{"compound": "ZrSn2O6", "space_group": "P-31m", "system": "neutral Sn vacancy, 27-atom cell, from the pure elements", "method": "MACE-MPA-0 (machine-learned potential)", "defect formation energy [eV]": 10.0}
{"compound": "O₆SnSr₄", "space_group": "#167", "system": "neutral H interstitial (Hᵢ), 44-atom supercell, referenced to the pure elements", "method": "r2SCAN meta-GGA", "defect formation energy [eV]": 2.1}
{"compound": "PbCdSnTe3", "space_group": "P1", "system": "neutral Cd vacancy (site 1 of 2), 36-atom cell, from the pure elements", "method": "HSE06 hybrid DFT", "remark": "doubtful: it includes the strain energy of another functional's geometry", "defect formation energy [eV]": 1.1}
{"compound": "Hf₂N₃Y", "space_group": "#71", "system": "neutral Hf-on-Y antisite (Hf_{Y}), 30-atom supercell, referenced to the pure elements", "method": "r²SCAN+rVV10+SOC", "remark": "doubtful: it includes the strain energy of another functional's geometry", "defect formation energy [eV]": 0.4}
{"compound": "Cs₂HfLi₂Se₄", "space_group": "#21", "system": "neutral O interstitial (Oᵢ), 36-atom supercell, referenced to the pure elements", "method": "r2SCAN meta-GGA", "defect formation energy [eV]": -1.3}
{"compound": "Au₃Ca₂Ga₄In", "space_group": "#115", "system": "neutral Ca self-interstitial (Caᵢ), 30-atom supercell, referenced to the pure elements", "method": "BEEF-vdW", "remark": "doubtful: it includes the strain energy of another functional's geometry", "defect formation energy [eV]": 1.6}
{"compound": "Ir₂PdZr", "space_group": "#123", "system": "neutral Pd-on-Zr antisite (Pd_{Zr}), 32-atom supercell, referenced to the pure elements", "method": "r²SCAN-L", "remark": "doubtful: it includes the strain energy of another functional's geometry", "defect formation energy [eV]": 4.0}
{"compound": "As₄CaY₂Zr", "space_group": "#10", "system": "neutral Ca-on-Zr antisite (Ca_{Zr}), 32-atom supercell, referenced to the pure elements", "method": "SOGGA", "remark": "doubtful: it includes the strain energy of another functional's geometry", "defect formation energy [eV]": 0.8}
{"compound": "ordered LiCl₀.₅Br₀.₅", "space_group": "#115", "system": "neutral Br vacancy (V_{Br}), 32-atom supercell, referenced to the pure elements", "method": "revTPSS", "remark": "doubtful: it includes the strain energy of another functional's geometry", "defect formation energy [eV]": 4.1}
{"compound": "Sc6Ru5Co", "space_group": "Immm", "system": "neutral Co-on-Ru antisite (site 2 of 3), 24-atom cell, from the pure elements", "method": "HSE06 hybrid DFT", "remark": "doubtful: it includes the strain energy of another functional's geometry", "defect formation energy [eV]": 1.0}
{"compound": "CuGaLa", "space_group": "#157", "system": "neutral H interstitial (Hᵢ), 27-atom supercell, referenced to the pure elements", "method": "N12", "remark": "doubtful: it includes the strain energy of another functional's geometry", "defect formation energy [eV]": -0.3}
{"compound": "ordered Ga₀.₂₅Al₀.₇₅As", "space_group": "#160", "system": "neutral Al vacancy (V_{Al}) (site 3 of 6), 48-atom supercell, referenced to the pure elements", "method": "MACE-MPA-0 (machine-learned potential)", "defect formation energy [eV]": 3.6}